clean (110) facet of Mo, reaction HfCl4 → HfCl3* + Cl* at a full inhibitor layer of aniline (bound by aniline → C6H6N* + ½ H2; 2.6 per nm²), in-plane cell area 1.54 nm²; optB88-vdW//r²SCAN+rVV10 (remark: not checked against measurements; an unconfirmed saddle; the inhibitors move aside, over an unknown barrier); transition-state energy referenced to the reactants at infinite separation: 0.04 eV; reaction barrier from the adsorbed state: 0.72 eV; transition-state energy difference between the inhibited and uninhibited surfaces (inhibited − uninhibited, each at its best site): 2.80 eV
bare TiN(100) surface, reaction Ru(EtCp)(dmpd) → Ru(dmpd)* + EtCp* (Ru(EtCp)(dmpd) = (2,4-dimethylpentadienyl)(ethylcyclopentadienyl)ruthenium) at a full inhibitor layer of butanethiol (bound by BuSH → C4H9S* + ½ H2; 5.6 per nm²), in-plane cell area 1.78 nm²; optB88-vdW//r²SCAN+rVV10 (remark: not checked against measurements; a structure isn't fully relaxed; a surface atom is drawn up, over an unknown barrier; from a constrained structure, not a true saddle; its electronic state is in doubt; the inhibitors move aside, over an unknown barrier; the reference layer relaxed to a lower form); transition-state energy referenced to the reactants at infinite separation: 7.19 eV; reaction barrier from the adsorbed state: 7.81 eV; transition-state energy difference between the inhibited and uninhibited surfaces (inhibited − uninhibited, each at its best site): 7.00 eV